HSE06 run on Ti3Si5C8 (space group P3m1) finished: computed largest gap near EF = 1.388 eV, computed energy separation between the highest filled and lowest empty states = 1.388 eV
CAM-B3LYP run on defect chalcopyrite HgAl2Te4, substitutional indium impurity at the aluminum site (In_Al) (site 2 of 2), 1 in 10 finished: computed largest gap near EF = 4.527 eV, computed energy separation between the highest filled and lowest empty states = 4.527 eV
LDA run on NaMgSO4F (space group C2/c), neutral S vacancy, 32-atom cell finished: computed largest gap near EF = 3.029 eV, computed energy separation between the highest filled and lowest empty states = 1.721 eV
PBE0 run on Mg3Zn3S2Te4 (space group Cm), neutral S vacancy (next to 1 Mg and 3 Zn), 36-atom cell finished: computed largest gap near EF = 2.941 eV, computed energy separation between the highest filled and lowest empty states = 2.941 eV
HSE06 run on Sn4Ge4SSe7 (space group Pm), substitutional tellurium impurity at the selenium site (Te_Se) (site 5 of 5), 1 in 14 finished: computed largest gap near EF = 1.090 eV, computed energy separation between the highest filled and lowest empty states = 1.090 eV
HSE06 run on In2Ga2Al3N7 (space group R3m), substitutional tin impurity at the gallium site (Sn_Ga) (site 1 of 2), 1 in 6 (remark: doubtful: the run may have ended in a false, metastable or unconverged electronic or spin state) finished: computed largest gap near EF = 1.244 eV
r²SCAN run on BeCd3Zn2Te6 (space group P1), Mn substituting for Zn (site 1 of 2), 1 in 4 finished: computed largest gap near EF = 1.523 eV, computed energy separation between the highest filled and lowest empty states = 1.523 eV
PBEsol run on RbGeVCl6 (space group P312) finished: computed largest gap near EF = 1.378 eV, computed energy separation between the highest filled and lowest empty states = 0.206 eV